Simulation summary

Cd(VO)2(PO4)2 (P21/c) | r²SCAN+U shifted to the HSE06 gap | refractive index at 589 nm at 43° to the c axis 1.81 | index of refraction at 589 nm along a principal axis tilted 46° from a 1.90 | RI at 589 nm (along b) 1.94
Sb2TeSe2 (R-3m, no. 166) | r²SCAN+rVV10 shifted to the HSE06 gap | n(E ⊥ c) at 589 nm 5.46 | refractive index n_c at 589 nm 7.05
RbAgMgSe2 (Cmme) | r²SCAN+rVV10 shifted to the HSE06 gap | index of refraction for a-polarized light (589 nm) 2.31 | RI at 589 nm (along b) 2.30 | refractive index n_c at 589 nm 2.33
VRb2F6 (Immm, no. 71) | r²SCAN+U shifted to the HSE06 gap | index of refraction for a-polarized light (589 nm) 1.51 | RI at 589 nm (along b) 1.52 | refractive index n_c at 589 nm 1.50
MgRbP (P4/nmm, no. 129) | r²SCAN+rVV10 shifted to the HSE06 gap | n(E ⊥ c) at 589 nm 2.68 | refractive index n_c at 589 nm 2.62
Cr2W3O12 (R-3) | r²SCAN+U shifted to the HSE06 gap | n(E ⊥ c) at 589 nm 1.89 | refractive index n_c at 589 nm 1.87
TiAgKBr6 (P-31c, no. 163) | r²SCAN+rVV10 shifted to the HSE06 gap | n(E ⊥ c) at 589 nm 2.95 | refractive index n_c at 589 nm 2.25
SbAsO4 (C2/c, no. 15) | r²SCAN shifted to the HSE06 gap | RI at 589 nm (along b) 2.02 | index of refraction at 589 nm along a principal axis tilted 34° from a 2.10 | refractive index at 589 nm at 20° to the c axis 2.22
CaFe2P4O14 (P-1, no. 2) | r²SCAN+U shifted to the HSE06 gap | refractive index at 589 nm at 42° to the c axis 1.74 | refractive index at 589 nm in a direction 38° from the b axis 1.75 | refractive index at 589 nm at 48° to the c axis 1.81
FePbCl5 (C2/c, no. 15) | r²SCAN+U+rVV10 shifted to the HSE06 gap | RI at 589 nm (along b) 2.00 | refractive index at 589 nm at 6° to the c axis 2.11 | refractive index at 589 nm nearly parallel to a* 2.15
Sr2Sb3 (P21/c, no. 14) | r²SCAN+rVV10 shifted to the HSE06 gap | RI at 589 nm (along b) 3.07 | refractive index at 589 nm at 19° to the c axis 3.77 | index of refraction at 589 nm along a principal axis tilted 19° from a 3.78
ReYLi2N4 (C2, no. 5) | r²SCAN shifted to the HSE06 gap | RI at 589 nm (along b) 2.42 | index of refraction at 589 nm along a principal axis tilted 18° from a 2.45 | refractive index at 589 nm at 58° to the c axis 2.51
Pu3ScRb2O12 (C2, no. 5) | r²SCAN shifted to the HSE06 gap | index of refraction at 589 nm along a principal axis tilted 27° from a 2.17 | refractive index at 589 nm at 59° to the c axis 2.31 | RI at 589 nm (along b) 2.65
CuFrO (Cmcm, no. 63) | r²SCAN+rVV10 shifted to the HSE06 gap | index of refraction for a-polarized light (589 nm) 1.94 | RI at 589 nm (along b) 2.02 | refractive index n_c at 589 nm 2.71
TbSmRb2O4 (P2/m, no. 10) | r²SCAN shifted to the HSE06 gap | refractive index at 589 nm normal to the ab plane 1.82 | RI at 589 nm (along b) 1.90 | index of refraction for a-polarized light (589 nm) 1.90
C17H15NO (P-1, no. 2) | r²SCAN+rVV10 shifted to the HSE06 gap | refractive index at 589 nm at 46° to the c axis 1.66 | refractive index at 589 nm in a direction 41° from the b axis 1.96 | index of refraction at 589 nm along a principal axis tilted 46° from a 2.08
Ba2SiSe3S (P21/m) | r²SCAN+rVV10 shifted to the HSE06 gap | index of refraction at 589 nm along a principal axis tilted 43° from a 2.36 | RI at 589 nm (along b) 2.40 | refractive index at 589 nm at 23° to the c axis 2.42
NbRbCs2Br8 (P2/m, no. 10) | r²SCAN+rVV10 shifted to the HSE06 gap | RI at 589 nm (along b) 1.69 | refractive index (589 nm, nearly ⊥ ab plane) 1.79 | index of refraction at 589 nm along a principal axis tilted 7° from a 2.10
silver(I) sulfide (P4/nmm, no. 129) | r²SCAN shifted to the HSE06 gap | n(E ⊥ c) at 589 nm 3.22 | refractive index n_c at 589 nm 2.68; vs measured: Ag2S (P21/c): refractive index = 3.55 (at 589 nm, only one index listed), refractive index = 3.55 (at 589 nm)
ZrCoNaSe3 (P21/m, no. 11) | r²SCAN shifted to the HSE06 gap | index of refraction at 589 nm along a principal axis tilted 28° from a 2.88 | RI at 589 nm (along b) 3.30 | refractive index at 589 nm at 46° to the c axis 3.56
C22H24Eu2O16 (P-1, no. 2) | r²SCAN+rVV10 shifted to the HSE06 gap | index of refraction at 589 nm along a principal axis tilted 8° from a 1.57 | refractive index at 589 nm at 28° to the c axis 1.79 | refractive index at 589 nm in a direction 40° from the b axis 1.83
BiAc2Tl3S6 (C2/m, no. 12) | r²SCAN shifted to the HSE06 gap+SOC | RI at 589 nm (along b) 3.52 | index of refraction at 589 nm along a principal axis tilted 47° from a 3.58 | refractive index at 589 nm at 29° to the c axis 3.75
LiCs5As2 (P63/mmc, no. 194) | r²SCAN+rVV10 shifted to the HSE06 gap | n(E ⊥ c) at 589 nm 2.37 | refractive index n_c at 589 nm 3.00
ZnCaSrSbAs (Cmc21, no. 36) | r²SCAN+rVV10 shifted to the HSE06 gap | index of refraction for a-polarized light (589 nm) 3.75 | RI at 589 nm (along b) 3.76 | refractive index n_c at 589 nm 3.84